Simulation summary

## BiTiS2 (P-6m2, #187)
PBEsol+DMFT results
highest long-lived on-site d-electron moment in the paramagnetic (PM) phase: 0.378 μB
max. instantaneous d moment: 1.556 μB
m*/m_band: 1.311

## Co2ZrSb2 (I4/mmm, #139)
PBEsol+DMFT results
highest long-lived on-site d-electron moment in the paramagnetic (PM) phase: 0.365 μB
max. instantaneous d moment: 1.355 μB
m*/m_band: 1.620